Q: What does r2SCAN+rVV10 give for a substrate-free GeO₂ film (tetragonal rutile, P42/mnm) with (001) orientation and 13 layers of cations (unpassivated) (remark: not checked against measurements)?
A: The mean cation q_Bader (cation layer 7 from the surface, two-face average) is 2.59 e.